First-principles data

lonsdaleite (C), +2% (0001) biaxial strain; DFT-PBEsol; lowest optical phonon at the zone centre (negative if imaginary): 507.6 cm⁻¹
Li6SbAsO8 (P2); SevenNet-l3i5 (machine-learned potential); lowest optical phonon at the zone centre (negative if imaginary): 131.2 cm⁻¹
ThBiSe (P4/nmm); DFT-PBEsol; lowest optical phonon at the zone centre (negative if imaginary): 53.09 cm⁻¹
YScN2 (P4/mmm), shear strain of +5.4% between the [001] and [110] directions; MACE-MPA-0 (machine-learned potential); lowest optical phonon at the zone centre (negative if imaginary): -106.7 cm⁻¹